1. (110) face of bare tungsten, ordered monolayer of the carboxylic acid C12H22O2 (R-COOH → RCOO* + ½ H2, R = undec-10-enyl), molecules packed at 4.72 per nm², 1 to a cell: optB88-vdW on rev-vdW-DF2 geometries (remark: this kind of calculation missed its lab check; such changes were mostly too negative; noisy by about 0.05 eV; a carboxylate has bent over, and binds through its carbon too) change in work function on coating -0.73 eV